DFT results

YSi2 [P6/mmm], Ge substituting for Si, 1 in 16 | PBEsol | density of states within about 0.4 eV of the Fermi energy: 0.511 states/eV per atom
NbW4AlN6 [P3m1, trigonal], substitutional Mo on the W site (Mo_W) (site 4 of 4), 6.25% Mo | r2SCAN (remark: doubtful: the cells may differ in a second way, such as a distortion that only some of them made, so their differences needn't come from the stated change) | density of states within about 0.4 eV of the Fermi energy: 0.546 states/eV per atom
Pd8Te7Cl [Pmm2], middle pair | PBEsol | density of states within about 0.4 eV of the Fermi energy: 0.541 states/eV per atom
Hf2Nb2CN3 [P4/mmm, tetragonal], substitutional Ti on the Hf site (Ti_Hf) (next to 6 N), 1 in 8 | MS-B86bl | density of states within about 0.4 eV of the Fermi energy: 0.401 states/eV per atom